Within r²SCAN, HfTi5Sn3 [P63/mcm] is found to have a DOS at EF of 0.10 per eV per atom.